We ran binary-encounter-Bethe (BEB) theory on G0W0 levels//ωB97X-D3(BJ) on gaseous BMe2(SMe) (name: (methanethiolato)dimethylborane) (remark: not checked against measurements) and found that its total EI cross section (10 eV) is 0.0795 Å², its total EI cross section (12 eV) is 0.694 Å², its total EI cross section (15 eV) is 2.30 Å², its total EI cross section (20 eV) is 6.09 Å², its total EI cross section (30 eV) is 11.3 Å² and its total EI cross section (50 eV) is 15.1 Å².
When an O atom (neighbours Zn at 2.05 Å (which has 4 O), In at 2.10 Å (4 O), In at 2.15 Å (6 O), In at 2.17 Å (4 O); 2.68 Å from the defect) at an O vacancy with one H 2.2 Å away (charge -1; as H on metal; the missing O was bonded to 3 In and 1 Ga; the metals nearest to the vacant site are Ga at 1.6 Å, In at 2.2 Å, In at 2.5 Å, In at 2.5 Å and Ga at 3.4 Å) in amorphous oxide with a metal composition of In:Ga:Zn = 2:1:2 is calculated with r2SCAN ΔSCF (remark: not checked against measurements; a learned potential made the glass; it may ionize in a larger cell; metals trap two of the electrons, and in HSE06 such forms are almost never as stable as charge +1; without the cell's charged background, about 0.2 eV higher per unit of positive charge), the oxygen 1s core-level binding energy minus its mean value in the film without defects is 0.71 eV.